Computed values

crystal & symmetry & case & theory & remark & result \\
\hline
ScInS2 & R-3m & - & HSE03 & - & calculated bandgap 0.68 eV \\
Al1 Pd2 Zn1 & #225 & - & HISS & - & electronic DOS in a window of about ±0.4 eV centered on the Fermi energy 0.299 states/eV per atom; Γ-point frequency of the computational cell's topmost phonon branch 288.9 cm-1 \\
Cu1 Sc1 Te2 & #113 & - & PBEsol & doubtful: the gap is so narrow that the bands may be inverted & m$_h$* (harmonic average over directions) 0.258 m₀ \\
Al1 As4 In3 & #6 & - & CHGNet 0.3.0 (machine-learned potential) & - & average volume per atom 27.9 A^3/atom \\
Al1 B1 N1 P1 & #26 & -1.5% biaxial strain parallel to (100) & PBE0 & - & calculated bandgap 2.28 eV \\
SrAl2Se4 & P4/nbm & - & PBEsol & - & average volume per atom 25.9 A^3/atom \\
Na2Fe2OTe2 & I4/mmm & - & r2SCAN & - & min. optical phonon freq. at Γ (imag. as negative) 78.18 cm-1 \\
Au1 Ni4 Yb1 & #216 & - & LDA & 4f moments left out & magnetization M 0.00 μB per atom \\